Simulation summary

compound, symmetry, system, theory, result
tetragonal LaSc5Zn4 intermetallic, "P4/mmm, tetragonal", "(110) surface plane, 7.0 Å thick layer", r2SCAN meta-GGA, mean nearest-neighbor separation 2.898 Å; film thickness t from the outermost nuclear positions 5.129 Å; closest atom–atom distance 2.762 Å
tetragonal Sr2Pd4As3 (strontium palladium arsenide), "I-4m2, tetragonal", "(100) surface plane, 8.5 Å thick layer", r2SCAN meta-GGA, E_vac − EF 3.88 eV